Computed values

Formula & Space group & Theory & Result \\
\hline
orthorhombic MgPb$_3$S$_4$ & Cmmm & evGW0@PBEsol & theoretical minimum direct band gap 0.800 eV; median photon energy of the optical transitions 3.966 eV \\
orthorhombic K$_2$PdS$_2$ & Pbam & PBEsol & aggregate compressional wave velocity V$_P$ 4.077 km s⁻¹; v$_t$ (polycrystal) 2.175 km s⁻¹; Θ$_D$ (elastic) 251.1 K \\